Calculations on a Ga atom (bonded to 4 O at 1.79 to 1.89 Å) in amorphous indium-gallium oxide (1:5 In:Ga) (defect-free, quenched sample 4) with LAK on r²SCAN geometries (remark: such values missed their lab check; a learned potential made the glass) yield a C_Q (e²qQ/h) of ⁷¹Ga of 19.0 MHz.
Calculations on a Ga atom (bonded to 4 O at 1.82 to 1.89 Å) in amorphous gallium-zinc oxide (5:1 Ga:Zn) (defect-free, quenched sample 6) with r²SCAN with semicore states (remark: such values missed their lab check; a learned potential made the glass; the sign means little, as η is near 1) yield a C_Q (e²qQ/h) of ⁷¹Ga of -15.6 MHz.
Calculations on a Ga atom (bonded to 4 O; 3.81 Å from the defect) at an O vacancy with one H 3.1 Å away (charge -1; as H on metal; the missing O was bonded to 3 Ga; the metals nearest to the vacant site are Ga at 1.6 Å, Ga at 2.3 Å, Ga at 2.6 Å, Ga at 3.0 Å and Zn at 3.2 Å) in a-In–Ga–Zn–O with cation ratio In:Ga:Zn = 1:4:1 with r2SCAN meta-GGA (remark: such values missed their lab check; a learned potential made the glass; it may ionize in a larger cell; metals trap two of the electrons, and in HSE06 such forms are almost never as stable as charge +1; includes a lasting rearrangement of the glass) yield a C_Q (e²qQ/h) of ⁷¹Ga of 36.0 MHz and a η (EFG) of 0.27.
With HSE06 on r²SCAN geometries, we obtain for a Ga atom (bonded to 4 O; 3.74 Å from the defect) at interstitial H (charge -1; as a hydroxyl; nearest metals Ga at 2.4 Å, In at 2.8 Å, Ga at 2.9 Å, Ga at 3.1 Å and Ga at 3.4 Å) in amorphous indium-gallium oxide (1:2 In:Ga) (remark: such values missed their lab check; a learned potential made the glass; metals trap two of the electrons, and in HSE06 such forms are almost never as stable as charge +1) a C_Q (e²qQ/h) of ⁷¹Ga of -11.7 MHz.
Calculations on a Ga atom (bonded to 4 O; 3.50 Å from the defect) at interstitial H (charge -1; as a hydroxyl; nearest metals Ga at 2.5 Å, Zn at 2.5 Å, Zn at 2.5 Å, Ga at 3.0 Å and Ga at 3.0 Å) in amorphous gallium-zinc oxide (2:1 Ga:Zn) with LAK on r²SCAN geometries (remark: such values missed their lab check; a learned potential made the glass; metals trap two of the electrons; includes a lasting rearrangement of the glass) yield a C_Q (e²qQ/h) of ⁷¹Ga of -12.3 MHz.
Calculations on a Ga atom (with a share of the trapped electrons; neighbours O at 1.86, 1.90 and 1.93 Å; nearest metal Ga at 2.39 Å; 2.55 Å from the defect) at interstitial H (charge -1; as a hydroxyl; nearest metals Ga at 2.3 Å, Ga at 2.5 Å, Ga at 2.6 Å, Zn at 2.6 Å and In at 2.6 Å) in a-In–Ga–Zn–O with cation ratio In:Ga:Zn = 2:1:2 with r2SCAN meta-GGA (remark: such values missed their lab check; a learned potential made the glass; metals trap two of the electrons, and in HSE06 such forms are almost never as stable as charge +1; includes a lasting rearrangement of the glass) yield a C_Q (e²qQ/h) of ⁷¹Ga of 21.4 MHz and a η (EFG) of 0.79.
Calculations on a Ga atom (bonded to 4 O; 3.89 Å from the defect) at an O vacancy (charge +2; the missing O was bonded to 1 In and 2 Zn; nearest metals Zn at 2.0 Å, In at 2.2 Å, Zn at 2.4 Å, Ga at 2.7 Å and Ga at 2.7 Å) in amorphous InGaZnO₄ (a-InGaZnO₄) with LAK on r²SCAN geometries (remark: such values missed their lab check; a learned potential made the glass) yield a C_Q (e²qQ/h) of ⁷¹Ga of 9.4 MHz.
With LAK on r²SCAN geometries, we obtain for a Ga atom (bonded to 4 O; 3.91 Å from the defect) at interstitial H (charge -1; as a hydroxyl; nearest metals Ga at 2.4 Å, Ga at 2.5 Å, Zn at 2.8 Å, Ga at 2.8 Å and Zn at 3.3 Å) in amorphous gallium-zinc oxide (1:2 Ga:Zn) (remark: such values missed their lab check; a learned potential made the glass; it may ionize in a larger cell; metals trap two of the electrons, and in HSE06 such forms are almost never as stable as charge +1; includes a lasting rearrangement of the glass) a C_Q (e²qQ/h) of ⁷¹Ga of 11.1 MHz.
Calculations on a Ga atom (bonded to 4 O; to 5 O without the defect; 2.49 Å from the defect) at an O vacancy (charge +2; the missing O was bonded to 3 Ga; nearest metals Ga at 1.6 Å, Ga at 2.5 Å, Ga at 2.7 Å, Ga at 3.2 Å and Ga at 3.3 Å) in amorphous Ga₂O₃ (a-Ga₂O₃) with HSE06 on r²SCAN geometries (remark: such values missed their lab check; a learned potential made the glass) yield a C_Q (e²qQ/h) of ⁷¹Ga of -18.6 MHz.
Calculations on a Ga atom (bonded to 6 O; 3.73 Å from the defect) at an O vacancy (charge +2; the missing O was bonded to 4 In; nearest metals In at 2.2 Å, In at 2.4 Å, In at 2.6 Å, In at 2.7 Å and In at 3.5 Å) in amorphous indium-gallium oxide (2:1 In:Ga) with HSE06 on r²SCAN geometries (remark: such values missed their lab check; a learned potential made the glass) yield a C_Q (e²qQ/h) of ⁷¹Ga of 12.0 MHz.
With r²SCAN with semicore states, we obtain for a Ga atom (bonded to 4 O at 1.79 to 1.93 Å) in amorphous In-Ga-Zn oxide (In:Ga:Zn = 3:2:1) (defect-free, quenched sample 6) (remark: such values missed their lab check; a learned potential made the glass) a C_Q (e²qQ/h) of ⁷¹Ga of 22.5 MHz.
Calculations on a Ga atom (bonded to 4 O at 1.81 to 1.88 Å) (the lower in coupling of 2 such) in amorphous Ga-Zn oxide (Ga:Zn = 1:1) (defect-free, quenched sample 7) with r²SCAN with semicore states (remark: such values missed their lab check; a learned potential made the glass; the sign means little, as η is near 1) yield a C_Q (e²qQ/h) of ⁷¹Ga of -10.5 MHz.